DFT results

| Crystal | Case | Theory | Length of the C–C bond in the adsorbed state [angstrom] | Length of the longest Al-Cl bond within the adsorbed species [angstrom] |
|---|---|---|---|---|
| Al(Me-amd)Cl₂/Ni₂Al₃(101̄1) (Al-terminated) | Me-amd: N,N'-dimethylacetamidinate | rev-vdW-DF2 | 1.53 | 2.34 |